DFT results

Calculations on Ti2Dy2O5Se2 (I4/mmm) with r2SCAN yield an electron mass (in the ab plane) of 0.61 m_e.
Calculations on Ba2Tl2O5 (Pnma) with r2SCAN yield a mean Bader charge (Tl) of 1.45 e, a mean Bader charge (Ba) of 1.59 e and a mean Bader charge (O) of -1.22 e.